DFT results

Formula & Symmetry & System & Functional & Remark & Isotropic ²⁹Si hyperfine coupling a [MHz] & Axial ²⁹Si hyperfine coupling b (A∥ = a + 2b) [MHz] \\
\hline
α-quartz SiO2 & - & complex of a boron dopant on a silicon site and a sulfur dopant on an oxygen site (B(Si)–S(O)), charge +2, spin 1/2, about C1 symmetry, nucleus: Si with 3 O at 1.58 to 1.60 Å and 1 S at 2.36 Å, 2.36 Å from the atom with the most spin & r²SCAN on HSE06 geometries & the isotropic part lacks core polarization & 23.3 & 0.99 \\
4H-SiC & - & cadmium dopant on a silicon site (Cd(Si)), 4H polytype, charge -1, spin 1/2, on the hexagonal site of Si, about C1 symmetry, nucleus: Si with 4 C at 1.85 to 1.89 Å, 1.85 Å from the atom with the most spin & r²SCAN on HSE06 geometries & the isotropic part lacks core polarization & 25.4 & -1.11 \\
diamond cubic Si & Fd-3m & Au on Si's site next to Sb on Si's site, charge -1, spin 1/2, about Cs symmetry, nucleus: Si with 3 Si at 2.32 to 2.33 Å and 1 Au at 2.35 Å, 2.35 Å from the atom with the most spin & DD-PBE0 on HSE06 geometries & rough, as it's sensitive to the k-mesh; the isotropic part lacks core polarization & 16.2 & 0.42 \\
beta-Si3N4 & P6_3/m & complex of a carbon dopant on a silicon site and a magnesium dopant on a silicon site (C(Si)–Mg(Si)), charge -1, spin 1/2, about C1 symmetry, nucleus: Si with 4 N at 1.70 to 1.75 Å, 1.7 Å from the atom with the most spin & hybrid DFT (HSE06) & the isotropic part lacks core polarization & 27.1 & -0.96 \\
HfSiO4 & I4_1/amd & complex of a boron dopant on a silicon site and an yttrium dopant on a hafnium site (B(Si)–Y(Hf)), charge -1, spin 1/2, about Cs symmetry, nucleus: Si with 4 O at 1.62 to 1.63 Å, 4.84 Å from the atom with the most spin & DD-PBE0 on HSE06 geometries & the isotropic part lacks core polarization & 0.95 & -0.33 \\
zircon (ZrSiO4) & - & aluminum dopant on a silicon site (Al(Si)), charge 0, spin 1/2, about Cs symmetry, nucleus: Si with 4 O at 1.62 to 1.64 Å, 3.98 Å from the atom with the most spin & hybrid DFT (HSE06) & a lower, rearranged state exists; the isotropic part lacks core polarization & 1.15 & -0.21 \\
zinc blende Si0.5Ge0.5 & F-43m & palladium dopant on a silicon site (Pd(Si)), an ordered alloy, charge +1, spin 1/2, about C3v symmetry, nucleus: Si with 4 Ge at 2.40 Å, 5.99 Å from the atom with the most spin, mean of 3 alike & PBEsol on HSE06 geometries & sensitive to the k-mesh; the isotropic part lacks core polarization & -8.31 & -1.93 \\
Si2N2O & Cmc2_1 & manganese dopant on a silicon site (Mn(Si)), charge +1, spin 1, about C1 symmetry, nucleus: Si with 1 O at 1.61 Å and 3 N at 1.71 to 1.76 Å, 3.0 Å from the atom with the most spin, mean of 2 alike & hybrid DFT (HSE06) & the isotropic part lacks core polarization & -7.09 & -1.05 \\
α-Al2O3 & - & complex of a carbon dopant on an oxygen site and a silicon dopant on an aluminum site (C(O)–Si(Al)), charge +1, spin 1, about C1 symmetry, nucleus: Si with 5 O at 1.78 to 1.92 Å and 1 C at 1.83 Å, part of the defect, 1.83 Å from the atom with the most spin & r²SCAN on HSE06 geometries & the isotropic part lacks core polarization & 38.3 & -0.53 \\